diamond cubic Si (space group Fd-3m), Pt on Si's site next to Sb on Si's site, charge 0, spin 1/2, about Cs symmetry, nucleus: Si with 4 Si at 2.35 to 2.37 Å, 5.94 Å from the atom with the most spin, mean of 2 alike by HSE06 hybrid DFT (remark: the isotropic part lacks core polarization) => ²⁹Si A-tensor principal component of least magnitude -17.9 MHz, ²⁹Si A-tensor principal component of second-largest magnitude -18.3 MHz, largest-magnitude principal value of the ²⁹Si hyperfine tensor -25.9 MHz
gas-phase dissociative electron attachment e⁻ + Zr(NCO)(NMe2)3 → Zr(NMe2)3⁻ + NCO by r²SCAN-D4//ωB97X-D3(BJ) (remark: not checked against measurements) => thermochemical onset at 0 K 5.24 eV
CH2/α-cristobalite SiO2(101), surface groups: 2.4 OSiMe3 nm⁻² + 2.4 OH nm⁻², coverage 0.61 per nm², intact by rev-vdW-DF2//r²SCAN+rVV10 (remark: not checked against measurements; distant slab atoms move, so it may depend on the cell's size; one of several forms of this termination; at best metastable, as a reacted form is lower in r2SCAN+rVV10) => energy of adsorption, negative when adsorption is favorable -0.26 eV
Si on Ga's site with added H near the interface of Al2O3 on GaN(0001), 6.1 Å into the GaN from interface 1, the Ga face, (0001), of GaN against Al2O3 by TASK (remark: one site in one model; the passivant doesn't stay bonded at the defect; the same calculation in HSE06 missed its lab check) => defect transition level (+2/0) above EV of GaN 1.98 eV
amorphous In-Ga-Zn-O (In:Ga:Zn = 2:1:3), O atom (bonded to 2 Ga and 1 Zn; 3.45 Å from the defect) at an O vacancy (charge 0; the missing O was bonded to 2 In, 1 Ga and 1 Zn; nearest metals In at 1.7 Å, Zn at 1.9 Å, Ga at 2.1 Å, In at 2.7 Å and Zn at 3.7 Å) by r2SCAN meta-GGA (remark: not checked against measurements; a learned potential made the glass; with the core hole its sign may differ) => initial-state O 1s binding energy relative to the average for oxygen in the defect-free film -0.23 eV, initial-state ΔBE(O 1s) vs. the same atom without the defect 0.02 eV
aqueous cleavage of the Si-O bond of Si(C2H5)(CH3)2-OSiH3 (a cluster model of a silylated oxide or low-k film) by HF, 3 further explicit waters, etchant at 1 mol/L, direct path with no adduct by LC-ωPBE-D3(BJ)/SMD//B3LYP-D4 (remark: this method missed its lab check) => relative Gibbs energy of the pre-reactive complex (25 °C, separated reactants as zero) 25.7 kJ/mol, Gibbs energy of activation Δ‡G with respect to the separate reactants (Si-F forms as Si-O breaks, transfer of 4 H, T = 25 °C) 109.3 kJ/mol, ΔG of the product complex vs. separated reactants (25 °C) 23.0 kJ/mol
TiSi (space group Pnma), dissolved Mn, rich limits set by the pure elements or spontaneous vacancies, ignoring other compounds by optB86b-vdW on r²SCAN geometries (remark: not checked against measurements) => activation energy for interstitial diffusion at equilibrium under Ti-rich conditions, referenced to the most stable site 3.53 eV, activation energy for interstitial diffusion at equilibrium under Si-rich conditions, referenced to the most stable site 3.64 eV
gas-phase proton-transfer reaction SiHF2CH3 + HF → SiHF3 + CH4 by CCSD(T)//ωB97X-D3(BJ) (remark: the same calculation in ωB97M-V missed its lab check on activation energies) => singlet TS enthalpy relative to isolated reactants (T = 298 K) 142.6 kJ/mol
bare Ta(110), ordered monolayer of the phosphonic acid C11H26NO3P (R-PO(OH)2 → RPO3H* + ½ H2, R = 11-aminoundecyl), 5.21 molecules per nm², 2 per cell by rev-vdW-DF2 (remark: this kind of calculation missed its lab check) => ML thickness (top atom of uncoated substrate to top atom of film, leaving out H) 16.9 Å
amorphous phase of GeSe, reaction Ge-Ge + H2O → Ge-OH + H-Ge of one molecule with one Ge-Ge bond, at one 2.56 Å bond picked as typical, with the attacked Ge bonded to 1 Se and 2 Ge, and the leaving Ge to 1 Se and 3 Ge at angles of 98°, 128° and 132° to the bond by transition-state theory on r²SCAN+rVV10 (remark: not checked against measurements; a learned potential made the glass; other bonds change too; includes the molecule's move from another atom, where it may react more easily; the attacked bond doesn't fully break; no tunnelling or back reaction) => log10(A/s⁻¹) at 25 °C (ZPE term included in A) 14.9, intrinsic rate constant at 400 °C with the molecule in place at the bond (log10 of the value in s⁻¹) 1.0, log10(A/s⁻¹) at 400 °C (ZPE term included in A) 13.8, intrinsic rate constant at 900 °C with the molecule in place at the bond (log10 of the value in s⁻¹) 6.1, log10(A/s⁻¹) at 900 °C (ZPE term included in A) 13.5
amorphous phase of ZrSiO4, reaction Zr-O + NH3 → Zr-NH2 + H-O of one molecule with one Zr-O bond, mean over 3 typical bonds by PBE0-D3(BJ) on r²SCAN+rVV10 geometries (remark: barely checked against measurements; a learned potential made the glass; probably about 0.2 eV too low, to judge by coupled cluster on molecules; the search is unsure in glasses with a metal; at some sites the attacked bond doesn't fully break; at some sites it includes a lasting rearrangement of the glass) => relative TS energy ΔETS (w.r.t. the gas-phase reactant and guest-free glass) 2.04 eV
4H-SiC (space group P63mc), Mg on Si's site next to Si on C's site, 4H polytype, charge -1, spin 1/2, on the quasi-cubic site of C and the quasi-cubic site of Si, about C3v symmetry, nucleus: Mg with 4 C at 2.03 to 2.41 Å and 4 Si at 2.40 to 2.64 Å, part of the defect, 2.4 Å from the atom with the most spin by HSE06 hybrid DFT (remark: the isotropic part lacks core polarization) => magnesium-25 hyperfine interaction along the principal axis of weakest coupling -1.94 MHz, ²⁵Mg principal hyperfine coupling constant of intermediate magnitude 6.06 MHz, largest-magnitude ²⁵Mg A-tensor eigenvalue 6.06 MHz
the aqueous cleavage of the Si-N bond of Si(NHSiH3)2(NH2)-NHSiH3 (a cluster model of silicon nitride) by HF, 3 further explicit waters, etchant at 1 mol/L, associative path by ωB97M-V/SMD//B3LYP-D4 (remark: this method missed its lab check) => E_elec rel. to isolated reactants (2nd intermediate, adduct) -50.0 kJ/mol, electronic energy of the hydrogen-transfer transition state (TS3) referenced to the infinitely separated reactants -37.9 kJ/mol
low-density a-InGaZnO4 (5.53 g/cm³) with interstitial O, at a site where it rests at charge 0 as a peroxide ion, with O bonded to Zn at 1.96 Å, In at 2.13 Å, and O bonded to In at 2.18 Å, In at 2.24 Å, In at 2.33 Å by r2SCAN meta-GGA (remark: a learned potential made the glass; not checked against measurements, and a related check on crystals missed; one site in one model; includes a lasting rearrangement of the glass) => (2-/0) CTL above the VBM 0.65 eV
monoclinic ZrO2 (space group P21/c), Si on Zr's site next to Y on Zr's site, charge -1, C1 symmetry, local vibrational mode: the 3rd highest of 3, mainly a stretch of O-Si by HSE06 at r²SCAN's lattice (remark: its lab check passed, but had no case like this; may lie within the host's longitudinal optical band) => harmonic frequency 866 cm⁻¹
aminated monoclinic HfO2(001), with 3.8 bridging NH2 and 3.8 bridging OH per nm², band of the symmetric N-H stretch of NH2 bonded to two Hf (one mode per cell) at the reacting site before the step N-H* + SiMe3(NMe2) → N-SiMe3* + HNMe2, 1.1 nm² cell by r²SCAN+rVV10 (remark: such values missed their lab check in r2SCAN+rVV10) => harmonic vibrational frequency 3474 cm⁻¹, anharmonic frequency (Morse estimate) 3316 cm⁻¹, harmonic freq. (deuterated, H → D) 2512 cm⁻¹
amorphous In-Ga-Zn oxide (In:Ga:Zn = 4:1:1), In atom (bonded to 5 O at 2.05 to 2.19 Å) (the lower in coupling of 2 such), defect-free, quenched sample 5 by r2SCAN meta-GGA (remark: such values missed their lab check, which had only other elements; a learned potential made the glass; the sign means little, as η is near 1) => nuclear quadrupole interaction constant C_Q(¹¹⁵In) -172 MHz, ηQ 0.96
metal-ferroelectric-metal stack of (001)-oriented P4mm PbZr0.5Ti0.5O3 and Ir(001) electrodes at zero bias, 16 cation planes thick, ending in (Zr,Ti)O2 below and PbO above, ordered alloy, fcc Ir strained to fit the film, abrupt single-domain model, polarized toward the top interface by r²SCAN+rVV10 (remark: not checked against measurements) => Ez in the film (+z along the out-of-plane polarization) 0.7 MV/cm
reaction Ni(acac)2(g) + 1/3 Si3H8(g) → NiSi(s) + 2 Hacac(g) + 1/3 H2(g), Hacac: acetylacetone (enol), acac: acetylacetonate by rev-vdW-DF2 (remark: this method missed its lab check, putting depositions too far uphill) => ΔE_elec of reaction -1.82 eV, free energy change of the reaction at 200 °C, 1 bar of each gas -2.46 eV, free energy change of the reaction at 300 °C, 1 bar of each gas -2.60 eV, free energy change of the reaction at 400 °C, 1 bar of each gas -2.74 eV
Ir(111) surface with a 1/4 ML (2×2) oxygen overlayer in fcc hollow sites, C atom (bonded to 3 H and C; one of 2 alike) of intact adsorbed HNEt2, coverage 0.98 per nm² by r²SCAN+rVV10 => C–H bond length 1.09 Å, d(C–C) 1.51 Å, vertical distance above the highest heavy atom of the adsorbate-free surface 2.3 Å
amorphous Ga-Zn oxide (Ga:Zn = 1:1), Ga atom (bonded to 4 O at 1.83 to 1.88 Å) (the higher in coupling of 2 such), defect-free, quenched sample 8 by HSE06 on r²SCAN geometries (remark: such values missed their lab check; a learned potential made the glass) => ⁷¹Ga C_Q 13.7 MHz
C replacing O, plus added H, near the interface of an amorphous SiO2 layer on amorphous InGaZnO4, 2.2 Å into the amorphous InGaZnO4 from interface 2 by r2SCAN meta-GGA (remark: one site in one model; shallow levels aren't counted; the passivant doesn't stay bonded at the defect; includes a wider rearrangement of the stack) => stable charge q between the valence and conduction band edges of a-InGaZnO4 7 e
vacancy-compensated Y-doped Pca2₁ Hf0.5Zr0.5O2, Y on 12.5% of cation sites and vacancies on 3.12% of O sites, clamped to the polar phase's (001) plane at 0% biaxial strain, in its own lowest orientation, one quasi-random Hf14Zr14Y4O62 cell by r²SCAN+rVV10 => effective coordination of O atoms 3.4, average bond length of O 2.144 Å
wurtzite zinc oxide (space group P6_3mc), nitrogen at an interstitial site, charge 0, spin 1/2, about Cs symmetry, nucleus: O with 4 Zn at 1.95 to 1.98 Å, 2.99 Å from the atom with the most spin, mean of 2 alike by DD-PBE0 on HSE06 geometries => ¹⁷O Fermi contact term -5.22 MHz, anisotropic ¹⁷O hyperfine coupling constant b (A∥ = a + 2b) -1.42 MHz, ¹⁷O NQCC 1.16 MHz, ∫(ρ↑ − ρ↓) dV over the atom's Voronoi cell 0.007 electrons
Be-doped layered hexagonal ZnO (25% of cation sites, layers held flat), clamped to the wurtzite phase's (0001) plane at +3% biaxial strain, one quasi-random Zn36Be12O48 cell by HSE06 on r²SCAN+rVV10 geometries (remark: this method missed its lab check) => computed band gap (counting any defect levels) 3.46 eV
CuAu-I ordered InGaAs2 (space group P-4m2), Sn on In's site next to interstitial H, In and Ga in alternate (001) planes (the real alloy is mostly random), charge 0, Cs symmetry, atom: the defect's H, with 1 Sn as neighbours by r2SCAN meta-GGA => highest single-atom vibrational wavenumber with all other atoms frozen 1432 cm⁻¹, middle principal Einstein frequency of the atom with the rest of the lattice held fixed 745 cm⁻¹, single-atom vibrational frequency in the softest direction with all other atoms frozen 653 cm⁻¹
individual Cl atom on a defect-free, free-standing trigonal prismatic (1H) WSe2 monolayer, where it lands by r²SCAN+rVV10 => wavenumber of the guest's highest vibration in the harmonic approximation (sheet immobilised) 162 cm⁻¹
monoclinic arsenic triselenide, arsenic-site erbium, on the 4e site with 3 Se neighbours at a mean 2.42 Å by DD-RSH-CAM (remark: this charge state isn't settled) => distance between Er and its nearest neighbor Se in the +2 charge state 2.79 Å, erbium displacement from the lattice site in the +2 charge state 1.25 Å, distance between Er and its nearest neighbor Se in the 0 charge state 2.76 Å, erbium displacement from the lattice site in the 0 charge state 0.72 Å, distance between Er and its nearest neighbor Se in the -2 charge state 2.80 Å, erbium displacement from the lattice site in the -2 charge state 0.72 Å
Ge(100)-(2×1) with H-Ge-Ge-H surface dimers, reaction Ge-H* + ZrCl4 → Ge-Cl* + ZrHCl3 (ligand's swap with surface hydrogen), 1.28 nm² cell by HSE06-D3(BJ)//r²SCAN+rVV10 (remark: not checked against measurements) => E_ads before reaction (negative = bound) -0.81 eV, ΔE_rxn from the separated reactants to the separated products 1.27 eV, energy of the adsorbed products relative to the separated reactants, before desorption 0.25 eV, desorption energy of the volatile product 1.02 eV
sapphire (alumina), aluminum-site tantalum, charge +1, spin 1/2, about C1 symmetry, nucleus: Ta with 6 O at 1.91 to 2.09 Å, part of the defect and with the most spin by HSE06 hybrid DFT (remark: transition-metal guests' couplings missed their lab check; much of the isotropic part may be the PAW potential's error; the PAW potential made test molecules' isotropic parts too large; the orbital term is left out, and may be large; the isotropic part lacks core polarization; in a test radical the isotropic part was over 25% off the all-electron value) => ¹⁸¹Ta principal hyperfine constant of smallest magnitude -385 MHz, tantalum-181 hyperfine A-tensor principal value of intermediate magnitude -414 MHz, ¹⁸¹Ta hyperfine tensor principal value of largest magnitude -658 MHz
reaction NiCp(NO)* → Ni(NO)* + (Cp)* on Ni-terminated δ-Ni2Si(100) (axes b < a < c) by optB88-vdW//rev-vdW-DF2 (remark: the same calculation in rev-vdW-DF2 missed its lab check; an adsorbate's ring lies on the surface, and has nearly left its metal) => activation barrier relative to the adsorbed reactant 1.05 eV
vapor-phase protonolysis (C5H5)Ru(CO)2Et + HBr → Ru(C2H5)Br(CO)2 + CpH by ωB97X-D3(BJ) => entropy of activation at 298 K and 1 bar (singlet pathway, from separated reactants) -152.1 J/(mol K), zero-point energy of the singlet transition state relative to the separated reactants 4.0 kJ/mol